MgCa₂Ba (space group P4/mmm), (110) facet, 8.3 Å thick layer; MS-PBEl; E_vac − EF 2.37 eV
Zn₂Pd₆B, (111) thin film, thickness: approx. 9 Å, indexing: ordered cell, substitution: Ni for outermost Pd; r²SCAN; E_vac − EF 4.84 eV
Cu₃Au₄ (space group I4/mmm), (100) facet, 7.3 Å thick layer; r²SCAN; E_vac − EF 4.69 eV
Al₃CuCo (space group R3m), (11-20) facet, 4.1 Å thick layer; GGA-PBEsol; E_vac − EF 4.31 eV
Co₂Mo, (001) thin film, thickness ≈ 8 Å, indexed as {0001} in the underlying hexagonal cell, Ru substituted for the outermost Co; HISS; E_vac − EF 5.11 eV
Zn₄Ni₅Ir (space group P4/mmm), (110) facet, 5.6 Å thick layer; GGA-PBEsol; E_vac − EF 4.80 eV
V₂Ti₃N₄ (space group C2/m), (001) facet, 6.2 Å thick layer; r²SCAN; E_vac − EF 3.82 eV
ZnIrLa, (11-20) thin film, roughly 11 Å in thickness, outermost Ir sites occupied by Co; r²SCAN; E_vac − EF 3.27 eV